Simulation summary

With DFT (r2SCAN), we obtain for Pt2ScO6 in P-31m a log moment slope with log volume of 0.15 and a hydrostatic bulk modulus of 175 GPa. With DFT (r2SCAN), we obtain for GdCuAl in #189 a log moment slope with log volume of 0.03 and a hydrostatic bulk modulus of 84.9 GPa. Calculations on MnZnAl2 in #119 with DFT (r2SCAN) yield a log moment slope with log volume of 1.31 and a hydrostatic bulk modulus of 97.4 GPa. Calculations on TaNbCrFe in #99 with DFT (r2SCAN) yield a log moment slope with log volume of 4.86 and a hydrostatic bulk modulus of 194 GPa. With DFT (r2SCAN), we obtain for TiTaFeRu in #99 a log moment slope with log volume of 3.06 and a hydrostatic bulk modulus of 209 GPa. Calculations on Sr2ZnAl in #160 with r2SCAN+rVV10 yield a log moment slope with log volume of -1.67 and a hydrostatic bulk modulus of 19.9 GPa. With DFT (r2SCAN), we obtain for MnFeP2 in #31 a log moment slope with log volume of 3.18 and a hydrostatic bulk modulus of 92.5 GPa. With DFT (r2SCAN), we obtain for CoIr6Pt in #12 a log moment slope with log volume of 1.25 and a hydrostatic bulk modulus of 335 GPa. Calculations on HfTiAgAu in #99 with DFT (r2SCAN) yield a log moment slope with log volume of 4.80 and a hydrostatic bulk modulus of 132 GPa. Calculations on Fe2Pd3 in #63 with DFT (r2SCAN) yield a log moment slope with log volume of 0.24 and a hydrostatic bulk modulus of 170 GPa. Calculations on Co4PdPt5 in P4/mmm with DFT (r2SCAN) yield a log moment slope with log volume of 0.30 and a hydrostatic bulk modulus of 229 GPa. With DFT (r2SCAN), we obtain for WRuPt4 in #12 a log moment slope with log volume of 14.5 and a hydrostatic bulk modulus of 294 GPa. Calculations on Ta2CuZn3 in #194 with DFT (r2SCAN) yield a log moment slope with log volume of 0.47 and a hydrostatic bulk modulus of 174 GPa. Calculations on ScZrZnIn in #47 with DFT (r2SCAN) yield a log moment slope with log volume of 0.45 and a hydrostatic bulk modulus of 87.3 GPa. With DFT (r2SCAN), we obtain for ScFe4Si2 in #58 a log moment slope with log volume of 1.21 and a hydrostatic bulk modulus of 139 GPa. Calculations on CrRh5Ga4 in #47 with DFT (r2SCAN) yield a log moment slope with log volume of 1.01 and a hydrostatic bulk modulus of 200 GPa.